Computed values

CrIr5 in P4/mmm, Ir-site Ni (Ni_Ir) (site 2 of 3), 1-in-45 replacement; r²SCAN; lattice constant a 2.696 Å; lattice constant c 11.31 Å; mean distance from the doped site to its 12 nearest neighbours 2.707 Å; change in volume per atom -0.400 %
CaAg2GaS4 in I-42m; r²SCAN; lattice constant a 6.864 Å; lattice constant c 7.096 Å
Ba4PdCuZn2 in P-6m2, Pd-site In (In_Pd), 1-in-4 replacement; r²SCAN; lattice constant a 4.582 Å; lattice constant c 17.16 Å; mean distance from the doped site to its 3 nearest neighbours 2.743 Å; change in volume per atom 1.875 %
monoclinic GaTe, Ga-site Ni (Ni_Ga) (site 1 of 3), 1-in-18 replacement; r2SCAN+D3(BJ); lattice constant a 17.65 Å; lattice constant b 4.075 Å; lattice constant c 10.63 Å; mean distance from the doped site to its 4 nearest neighbours 2.518 Å; change in volume per atom -1.461 %
Rh3S8 in R-3, Br substituting for S (4-fold site), 1 in 24; r²SCAN; lattice constant a 8.109 Å; lattice constant c 9.844 Å; mean distance from the doped site to its 4 nearest neighbours 2.592 Å; change in volume per atom 1.578 %
Ag2HgGeTe4 in I-4; r²SCAN; lattice constant a 6.430 Å; lattice constant c 12.52 Å
MgCo2BiO6 in R3; r²SCAN; lattice constant a 5.176 Å; lattice constant c 12.98 Å
SnCd3TeSe3 in Fmm2; r²SCAN; lattice constant a 8.305 Å; lattice constant b 8.312 Å; lattice constant c 11.72 Å; density 6.738 g/cm³; mean distance to the nearest neighbour 2.848 Å; mean distance from Te to its 6 nearest neighbours 2.977 Å
Ag3BiTe4 in Pmn21; r²SCAN; lattice constant a 9.096 Å; lattice constant b 7.863 Å; lattice constant c 7.585 Å; density 6.385 g/cm³; mean distance to the nearest neighbour 2.773 Å; shortest distance between two atoms 2.744 Å
SrRuPF in P4/nmm; r²SCAN; lattice constant a 4.030 Å; lattice constant c 8.607 Å; density 5.669 g/cm³; mean distance to the nearest neighbour 2.395 Å; shortest distance between two atoms 2.326 Å
Co2NiB in C2; GGA-PBEsol; lattice constant a 11.82 Å; lattice constant b 4.101 Å; lattice constant c 8.355 Å
Sr2PbSnO6 in P2_1/c, Pb-site Sb (Sb_Pb), 1-in-4 replacement; r²SCAN; lattice constant a 5.802 Å; lattice constant b 5.855 Å; lattice constant c 10.05 Å; mean distance from the doped site to its 6 nearest neighbours 2.018 Å; change in volume per atom -0.279 %
alpha-CuGaO2, O-site S (S_O), 3.12% S-doped; HSE; lattice constant a 3.000 Å; lattice constant c 17.27 Å; mean distance from the doped site to its 4 nearest neighbours 2.204 Å; change in volume per atom 2.093 %
Ta5TiC5Si in Cm; r²SCAN; lattice constant a 10.43 Å; lattice constant b 3.101 Å; lattice constant c 10.20 Å; β of the conventional cell 111.1 °
Nb8W in I4/mmm; r²SCAN; lattice constant a 9.873 Å; lattice constant c 3.276 Å; density 9.643 g/cm³; mean distance to the nearest neighbour 2.822 Å; shortest distance between two atoms 2.804 Å
TaWMo2 in Imm2; r²SCAN; lattice constant a 3.187 Å; lattice constant b 4.499 Å; lattice constant c 9.037 Å